Computed values

When a chlorine-for-antimony substitution (ClSb) in cubic GaSb ([defect] = 1×10²⁰ cm⁻³, q = +2, ignoring scattering from mobile carriers) is calculated with r2SCAN + T-matrix and Boltzmann transport (remark: this method missed its lab check on dopants that give free carriers; the defect's scattering is probably a little low; rough, as an atom is too loosely held to be harmonic), the lattice thermal conductivity κL at 300 K including only the force-constant perturbation of the defect is 9.47 W/(m K).
When Zr on Al's site in alpha-Al2O3 [R-3c] (neutral, 1 unpaired electron, 1e20 defects/cm³, averaged over directions) is calculated with r2SCAN + T-matrix and Boltzmann transport (remark: this method missed its lab check; leaves out scattering by the defect's spin or reorientation), the lattice thermal conductivity (T = 300 K, boundary mean free path Λb = 20 nm) is 10.6 W/(m K), the lattice thermal conductivity (T = 300 K, boundary mean free path Λb = 100 nm) is 15.8 W/(m K) and the lattice thermal conductivity (T = 300 K, boundary mean free path Λb = 1000 nm) is 22.4 W/(m K).
When the iron interstitial (Fe_{i}) in β-Ga2O3 (charge state +3, 5 unpaired electrons, free-carrier scattering neglected, defect concentration 1 × 10²⁰ cm⁻³, directionally averaged) is calculated with HSE06 (partly with r2SCAN force constants) + T-matrix and Boltzmann transport (remark: the same calculation in r2SCAN missed its lab check on dopants that give free carriers; the defect's scattering is probably a little low; leaves out scattering by the defect's spin or reorientation; rough, as a distortion around the defect is nearly unstable), the κ_lat at 300 K with defect-induced IFC changes alone (defect mass set to zero) is 10.8 W/(m K).
When Ce on Al's site in wurtzite AlN [P63mc] (neutral, 1 unpaired electron, 1e20 defects/cm³) is calculated with r2SCAN + T-matrix and Boltzmann transport (remark: this method missed its lab check; leaves out scattering by the defect's spin or reorientation), the lattice thermal conductivity perpendicular to the c axis at 300 K is 109 W/(m K) and the lattice thermal conductivity along the c axis at 300 K is 111 W/(m K).
When a scandium-for-carbon substitution (ScC) in 4H-SiC (4H polytype, Sc on the hexagonal C site and relaxed off it, resembling an interstitial next to a vacancy, q = +3, 2 unpaired electrons, carrier scattering excluded, averaged over directions) is calculated with PBEsol (partly with r2SCAN force constants) + T-matrix and Boltzmann transport (remark: the same calculation in r2SCAN missed its lab check on dopants that give free carriers; the defect's scattering is probably a little low; leaves out scattering by the defect's spin or reorientation; rough, as it's largely extrapolated to long waves; from a small supercell, whose images affect the defect strongly), the κph (T = 300 K, n_def = 1 × 10²¹ cm⁻³) is 49.6 W/(m K).
When a cerium-for-zinc substitution (CeZn) in GaInZnO4 [R3m] (ordered model, q = +2, n_def = 1×10²⁰ cm⁻³, without phonon-carrier scattering) is calculated with HSE06 (partly with r2SCAN force constants) + T-matrix and Boltzmann transport (remark: the same calculation in r2SCAN missed its lab check on dopants that give free carriers; the defect's scattering is probably a little low; the real, disordered material conducts heat much less well), the lattice thermal conductivity perpendicular to the c axis at 300 K is 16.9 W/(m K) and the lattice thermal conductivity along the c axis at 300 K is 11.5 W/(m K).
We ran r2SCAN + T-matrix and Boltzmann transport on Be on In's site in bixbyite In2O3 [Ia-3] (C2-symmetric In site, charge +3, Be relaxed off the site, no free-carrier scattering, 1e20 defects/cm³) (remark: this method missed its lab check on dopants that give free carriers; the defect's scattering is probably a little low) and found that its lattice thermal conductivity (T = 300 K, boundary mean free path Λb = 20 nm) is 3.10 W/(m K), its lattice thermal conductivity (T = 300 K, boundary mean free path Λb = 100 nm) is 4.80 W/(m K) and its lattice thermal conductivity (T = 300 K, boundary mean free path Λb = 1000 nm) is 7.89 W/(m K).
We ran r2SCAN + T-matrix and Boltzmann transport on the copper interstitial (Cu_{i}) in B1 MgO (defect charge +2, spin moment 1 μB, 1×10²⁰ defects per cm³, phonon-electron scattering not included) (remark: this method missed its lab check on dopants that give free carriers; the defect's scattering is probably a little low; leaves out scattering by the defect's spin or reorientation; may not be converged in the phonon mesh) and found that its lattice thermal conductivity (T = 300 K, boundary mean free path Λb = 20 nm) is 14.0 W/(m K), its lattice thermal conductivity (T = 300 K, boundary mean free path Λb = 100 nm) is 19.9 W/(m K) and its lattice thermal conductivity (T = 300 K, boundary mean free path Λb = 1000 nm) is 24.4 W/(m K).
When the silicon interstitial (Si_{i}) in BN [F-43m] (+2 charge state, excluding phonon scattering by free carriers) is calculated with HSE06 (partly with r2SCAN force constants) + T-matrix and Boltzmann transport (remark: the same calculation in r2SCAN missed its lab check on dopants that give free carriers; the defect's scattering is probably a little low; from a small supercell, whose images affect the defect strongly), the phonon thermal conductivity at 300 K and a defect density of 1 × 10¹⁷ cm⁻³ is 898 W/(m K), the kL (300 K, defect conc. 1e18 cm⁻³) is 842 W/(m K), the phonon contribution to the thermal conductivity at 300 K with 1 × 10¹⁹ defects per cm³ is 592 W/(m K) and the 300 K lattice thermal conductivity at a defect density of 1E20 cm-3 is 231 W/(m K).
When the tantalum interstitial (Ta_{i}) in cubic BP ([defect] = 1×10²⁰ cm⁻³, q = +1, ignoring scattering from mobile carriers) is calculated with r2SCAN + T-matrix and Boltzmann transport (remark: this method missed its lab check on dopants that give free carriers), the κ_lat at 300 K with defect-induced IFC changes alone (defect mass set to zero) is 119 W/(m K).
When Si on Zn's site in zinc-blende ZnSe [F-43m] (charge +2, no free-carrier scattering, 1e20 defects/cm³) is calculated with HSE06 (partly with r2SCAN force constants) + T-matrix and Boltzmann transport (remark: the same calculation in r2SCAN missed its lab check on dopants that give free carriers; the defect's scattering is probably a little low), the lattice thermal conductivity (T = 300 K, boundary mean free path Λb = 20 nm) is 3.16 W/(m K), the lattice thermal conductivity (T = 300 K, boundary mean free path Λb = 100 nm) is 5.81 W/(m K) and the lattice thermal conductivity (T = 300 K, boundary mean free path Λb = 1000 nm) is 9.65 W/(m K).
We ran PBEsol (partly with r2SCAN force constants) + T-matrix and Boltzmann transport on Cr on In's site in zinc-blende InAs [F-43m] (charge +1, 2 unpaired electrons, no free-carrier scattering, 1e20 defects/cm³) (remark: the same calculation in r2SCAN missed its lab check on dopants that give free carriers; the defect's scattering is probably a little low; leaves out scattering by the defect's spin or reorientation; the host's gap nearly or wholly closes in this functional; sensitive to a small gap between the defect's levels) and found that its lattice thermal conductivity (T = 300 K, boundary mean free path Λb = 20 nm) is 2.60 W/(m K), its lattice thermal conductivity (T = 300 K, boundary mean free path Λb = 100 nm) is 5.01 W/(m K) and its lattice thermal conductivity (T = 300 K, boundary mean free path Λb = 1000 nm) is 9.17 W/(m K).